LiNbMoO6 in R3, rhombohedral by r2SCAN, of the electrons alone, at long wavelengths => RI 2.285, double refraction 0.122
Rb2NaAlSb2 in Ibam, orthorhombic by r2SCAN+rVV10 => density 3.78 g/cm^3, ΔE vs. competing phases -64 meV/atom, cohesive energy per atom 2.63 eV per atom